DFT results

Ba6HfO8 (barium hafnium oxide) [Fm-3m]
functional: DFT-r2SCAN
compression modulus: 81 GPa

ScAlTeO6 [P312]
functional: DFT-r2SCAN
compression modulus: 182 GPa

Ba3MgAu3 [C2/m]
functional: DFT-r2SCAN
compression modulus: 30 GPa

Sr2La2MgO4(O2)2 [C2/c]
functional: DFT-r2SCAN
compression modulus: 110 GPa

Al2Ti2SnGeSiO13 [P3]
functional: DFT-r2SCAN
compression modulus: 180 GPa

RuRhAl2 [Fm-3m]
functional: DFT-PBEsol
compression modulus: 219 GPa

Ba2AlSbTe5 [Pnma]
functional: r²SCAN+rVV10
compression modulus: 26 GPa

CuGaCl4 [P-42c]
functional: r²SCAN+U+rVV10
compression modulus: 18 GPa

Cs2ThNi6P6 [I4/mmm]
functional: DFT-r2SCAN
compression modulus: 63 GPa

chalcopyrite AgAlS2 [I-42d]
functional: DFT-r2SCAN
compression modulus: 70 GPa

ordered Hf0.75Zr0.25O2 [Pnnn]
functional: DFT-r2SCAN
compression modulus: 197 GPa

Rb3CuO2 (rubidium copper oxide) [P21/c]
functional: r²SCAN+U
compression modulus: 29 GPa